Computed values

With r²SCAN+rVV10, we obtain for the reaction O-[C5H13O2Si]* + MoO2Cl2 → O-MoOCl2(O[C5H13O2Si])* at a full inhibitor layer of trimethoxy(propyl)silane (bound by Si(nPr)(OMe)3 + H* → SiC5H13O2* + CH4O; 2.8 per nm²), less one molecule per cell, on amorphous SiO2 with 4.1 OH per 100 Å² of surface (1.45 nm² cell) (remark: not checked against measurements; from a constrained structure, not a true saddle; one patch of a glass that a learned potential made; the slab has a lower form; the true top may be higher) an ETS − E(separated reactants) of 0.44 eV and a ΔE‡ (from the adsorbed state) of 1.27 eV.

With rev-vdW-DF2//r²SCAN+rVV10, we obtain for the reaction O-[C3H9Si]* + Hf(NMe2)4 → O-Hf(NMe2)3* + [C3H9Si]NMe2 (Hf(NMe2)4 = tetrakis(dimethylamido)hafnium) at a full inhibitor layer of hexamethyldisilazane (bound by SiMe3(NHSiMe3) + H* → SiC3H9* + SiC3H11N; 2.5 per nm²) on amorphous HfO2 with 6.7 OH per 100 Å² of surface (1.19 nm² cell) (remark: not checked against measurements; an unconfirmed saddle; one patch of a glass that a learned potential made; other bonds change too) an ETS − E(separated reactants) of 1.06 eV and a ΔE‡ (from the adsorbed state) of 1.75 eV.

Calculations on the reaction N-H* + Hf(MeCp)2Me(OMe) → N-Hf(MeCp)2Me* + MeOH (Hf(MeCp)2Me(OMe) = methoxo(methyl)bis(methylcyclopentadienyl)hafnium) at a full inhibitor layer of acetylacetone (enol) (bound by Hacac + NH2* → C5H7O2* + NH3; 3.4 per nm²) on a-Si3N4 with 4.3 NH2/nm² and 4.3 NH/nm² (1.16 nm² cell) with HSE06-D3(BJ)//r²SCAN+rVV10 (remark: not checked against measurements; from a constrained structure, not a true saddle; its edge-sharing tetrahedra may be unusually reactive; one patch of a glass that a learned potential made; the slab has a lower form) yield an ETS − E(separated reactants) of 7.91 eV, a ΔE‡ (from the adsorbed state) of 8.74 eV and a TS energy on the inhibited surface relative to that on the uninhibited surface, each at its best site of 8.16 eV.

Calculations on the reaction HfCl4 → HfCl3* + Cl* at a full inhibitor layer of pentanenitrile (bound by BuCN → C5H8N* + ½ H2; 2.7 per nm²) on bare W(110) (1.48 nm² cell) with optB88-vdW//r²SCAN+rVV10 (remark: not checked against measurements; the top may be a constrained point on the way into the layer) yield an ETS − E(separated reactants) of -0.31 eV and a TS energy on the inhibited surface relative to that on the uninhibited surface, each at its best site of 2.13 eV.

With rev-vdW-DF2//r²SCAN+rVV10, we obtain for the reaction [C4H7O]* + HfCp(NMe2)3 → NMe2* + [C4H7O]Hf(C5H5)(NMe2)2* (HfCp(NMe2)3 = (cyclopentadienyl)tris(dimethylamido)hafnium) at a full inhibitor layer of butanal (bound by butanal → C4H7O* + ½ H2; 3.8 per nm²) on Ru (0001), bare (1.57 nm² cell) (remark: not checked against measurements; an unconfirmed saddle) an ETS − E(separated reactants) of 2.23 eV and a ΔE‡ (from the adsorbed state) of 2.81 eV.

With rev-vdW-DF2//r²SCAN+rVV10, we obtain for the reaction Mo(cht)(CO)3 → Mo(cht)(CO)2* + CO (Mo(cht)(CO)3 = tricarbonyl(cycloheptatriene)molybdenum) at a full inhibitor layer of bis(dimethylamino)dimethylsilane (bound by SiMe2(NMe2)2 + H* → SiC4H12N* + C2H7N; 1.8 per nm²), less one molecule per cell, on amorphous Al2O3 with 7.2 OH per 100 Å² of surface (1.11 nm² cell) (remark: not checked against measurements; one patch of a glass that a learned potential made; the slab has a lower form) an ETS − E(separated reactants) of 0.55 eV, a ΔE‡ (from the adsorbed state) of 1.42 eV, a TS energy on the inhibited surface relative to that on the uninhibited surface, each at its best site of 0.12 eV, a reaction energy with the products still adsorbed, referenced to the separated reactants of 0.19 eV and a reaction energy to the fully separated products, referenced to the separated reactants of 0.02 eV.